First-principles data

We ran PBEsol on r2SCAN+rVV10 geometries on a free-standing (211) slab of antipolar orthorhombic (Pbca) HfO₂ with 2 cation layers (pristine surface, indexed using lattice parameters 10.0, 5.2 and 5.0 Å) (remark: not checked against measurements; it may have no barrier to the lower form; only metastable) and found that its surface energy σ (mean of both faces) is 1.30 J/m^2, its total energy relative to the bulk m-phase (P21/c) is 946.7 meV per cation and its absolute vacuum-level difference between the two surfaces is 0.00 eV.